Simulation summary

trigonal AlGeO3 (P-31m)
functional: DFT-r2SCAN
donor level depth EC − ED (hydrogenic model): 129.4 meV
donor Bohr radius: 7.3 Å
hydrogenic acceptor level depth EA − EV: 324.0 meV
hydrogenic acceptor radius: 3.0 Å
static relative permittivity εr screening a point charge: 7.8